DFT results

## PtAl in P213, free-standing 1.2 nm diameter [110] nanowire, 54 atoms per repeat, as Al27Pt27
r²SCAN results
average bond length change upon relaxation from the ideal cut: -1.2 %
maximum transverse internuclear separation d_max in the wire: 11.1 Å